Simulation summary

Calculations on RhV₂Se₄ (C2/m) with r2SCAN yield a distance between the nearest vanadium and selenium atoms of 2.47 Å and a distance between the nearest rhodium and selenium atoms of 2.51 Å. With r2SCAN, we obtain for La₂ScRh₃Ge₄ (P-4m2) a distance between the nearest rhodium and germanium atoms of 2.48 Å, a distance between the nearest scandium and germanium atoms of 2.70 Å and a distance between the nearest lanthanum and germanium atoms of 3.26 Å. Calculations on Tl₂NbO₃F (I4mm) with r2SCAN+rVV10 yield a distance between the nearest niobium and oxygen atoms of 1.82 Å, a distance between the nearest niobium and fluorine atoms of 2.22 Å and a distance between the nearest thallium and fluorine atoms of 2.79 Å. With r2SCAN, we obtain for Ti3Fe2In (P4/mmm) a distance between the nearest titanium and iron atoms of 2.56 Å and a distance between the nearest titanium and indium atoms of 2.97 Å. With r2SCAN, we obtain for YIr₂Ge₂ (I4/mmm) a distance between the nearest iridium and germanium atoms of 2.45 Å and a distance between the nearest yttrium and germanium atoms of 3.18 Å. With r2SCAN+rVV10, we obtain for C22H15NOS (P-1) a distance between the nearest carbon and hydrogen atoms of 1.08 Å, a distance between the nearest carbon and nitrogen atoms of 1.31 Å, a distance between the nearest carbon and oxygen atoms of 1.35 Å, a C–C nearest-neighbor distance of 1.37 Å and a distance between the nearest carbon and sulfur atoms of 1.72 Å. With r2SCAN, we obtain for Cu₂PdAsSe₄ (I-4) a distance between the nearest copper and selenium atoms of 2.39 Å, a distance between the nearest palladium and selenium atoms of 2.46 Å and a distance between the nearest arsenic and selenium atoms of 2.49 Å. Calculations on VO(H₂PO₄)₂ (P4/ncc) with r2SCAN+U yield a distance between the nearest hydrogen and oxygen atoms of 0.98 Å, a distance between the nearest phosphorus and oxygen atoms of 1.50 Å and a distance between the nearest vanadium and oxygen atoms of 1.61 Å.